| compound | method | shortest adsorbate-to-substrate Ru–Al bond distance [Å] | nearest-neighbor distance from adsorbate Ru to surface Ru [Å] | shortest adsorbate-to-substrate O–Al bond distance [Å] | longest Ru-O bond length in the adsorbate [Å] | r(O–H) within the adsorbate [Å] |
|---|---|---|---|---|---|---|
| RuO3(OH) on Al-terminated RuAl(100) | rev-vdW-DF2 | 2.68 | 2.95 | 1.76 | 2.23 | 0.97 |